Simulation summary

Crystal, Space group, Functional, Frequency of the lowest Γ-point optical mode (negative values denote imaginary frequencies) [cm^-1]
ordered TiPtS1.5Se2.5, Pm, rVV10, -63.55